First-principles data

r2SCAN+rVV10 with HSE06 band edges gives L10 platinum manganese (001)/tetragonal AlGaAs₂(001) [zincblende (100)] (remark: this method failed a lab check: a barrier's change between two metals on one substrate) an electron barrier height of 1.32 eV and a hole barrier height of 0.43 eV.
r2SCAN+rVV10 with HSE06 band edges gives cubic cesium tellurium bromide (111)/rhombohedral bismuth telluride (0001) a valence band lineup (Cs₂TeBr₆ measured from Bi₂Te₃) of -1.07 eV and a conduction band lineup (Cs₂TeBr₆ measured from Bi₂Te₃) of 1.28 eV.
r2SCAN+rVV10 predicts that PuU₂Tl₃S₆ (space group C2/m) has a calculated E_gap with SO coupling of 0.09 eV.
r2SCAN+SOC predicts that AuAsTe (space group Pca2₁) (remark: The undoped crystal's own electrons and holes change the coefficient by 10 μV/K or more up to 10¹⁸ per cm³ at 600 K and up to 10¹⁹ at 900 K, and the second set's often at heavier doping and lower temperature too. Those values, of which some even have their sign reversed, hang on the gap, and on giving electrons and holes the same relaxation time. r2SCAN usually makes a gap too narrow. HSE06 gives these bands a gap of 0.72 eV) has a thermopower S (undoped, a direction, 300 K) of 26 uV/K.
r2SCAN gives IrScSi (space group P-62m) a V_zz(Ir) of 15.0 ×10²¹ V/m² and a quadrupole asymmetry parameter for iridium of 0.04.
r2SCAN+rVV10 gives the 193Ir Mössbauer spectrum of C₁₇H₁₉IrOS (space group P-1) a quadrupolar splitting for Ir of -4.22 mm/s, a V_zz(Ir) of -24.2 ×10²¹ V/m² and a quadrupole asymmetry parameter for iridium of 0.91.
r2SCAN predicts that Mg3P2 (space group Ia-3) (at 300 K) has a frequency ω at which the normalized cumulative κ_L of 100 nm grains reaches 50% of 75 cm⁻¹ and a frequency ω at which the normalized cumulative κ_L of 100 nm grains reaches 90% of 175 cm⁻¹.
r2SCAN predicts that HfBaGe₂O₇ (space group C2) has a √⟨u²⟩ per Cartesian component for Ba at 298 K of 0.089 Å, a √⟨u²⟩ per Cartesian component for Hf at 298 K of 0.064 Å, a √⟨u²⟩ per Cartesian component for Ge at 298 K of 0.066 Å and a √⟨u²⟩ per Cartesian component for O at 298 K of 0.093 Å.
r2SCAN with HSE06 band edges predicts that a nitrogen antisite on the silicon site in Ba₅Si₂N₆ (space group P2₁2₁2₁) (4a site at (0.19, 0.38, 0.15)) has a classical electron capture barrier for charge state 0 of 0.32 eV.
r2SCAN predicts that SnAu₂Ca₂ (space group C2/c) has a modulus of the gold nuclear quadrupole coupling e²Qq/h of 507 MHz and a max. NQR freq. (Au) of 256 MHz.
r2SCAN+SOC gives holes in Na₂Se₂ (space group P6₃/mmc) (remark: The undoped crystal's own electrons and holes change the coefficient by 10 μV/K or more up to 10¹⁸ per cm³ at 600 K and up to 10¹⁹ at 900 K, and the second set's often at heavier doping and lower temperature too. Those values, of which some even have their sign reversed, hang on the gap, and on giving electrons and holes the same relaxation time. r2SCAN usually makes a gap too narrow. HSE06 gives these bands a gap of 1.27 eV) an absolute Seebeck coefficient S(T = 900 K) at doping level N = 1e+18 cm⁻³ of -32 uV/K.
r2SCAN+rVV10 with HSE06 band edges predicts that trigonal BaMg₂Bi₂(10-11)/orthorhombic RuGa₂(111) (remark: this method missed its lab check) has a valence band lineup (BaMg₂Bi₂ measured from RuGa₂) of -0.23 eV.
r2SCAN predicts that ScAuP2 (space group P4/nmm) has a modulus of the gold nuclear quadrupole coupling e²Qq/h of 179 MHz and a max. NQR freq. (Au) of 89.4 MHz.
r2SCAN predicts that Ga₂Li₂GeS₆ (space group Fdd2) has a √⟨u²⟩ per Cartesian component for Li at 298 K of 0.208 Å, a √⟨u²⟩ per Cartesian component for Ga at 298 K of 0.110 Å, a √⟨u²⟩ per Cartesian component for Ge at 298 K of 0.103 Å and a √⟨u²⟩ per Cartesian component for S at 298 K of 0.121 Å.
r2SCAN+SOC predicts that GaFeBi₂O₆ (space group Cm) has a Fe orbital moment for magnetization along the b axis of 0.018 μB and an iron orbital moment m_orb for the [−0.03 0 1] spin direction of 0.019 μB.
r2SCAN gives FeBaF₆ (space group R-3m) a spin stiffness D of 139 meV Å² and a magnetic exchange stiffness (A_ex) of 2.0 pJ/m.